First-principles data

formula & case & theory & remark & energy of adsorption, negative when adsorption is favorable [eV] \\
\hline
AlMe2Cl adsorbed on α-quartz SiO2(10-10) with 7.6 vicinal silanols per nm² & undissociated, 0.76 molecules/nm² & r2SCAN+rVV10 & this method missed its lab check; counts from the monomer, though the vapour can be largely dimers & -1.43 \\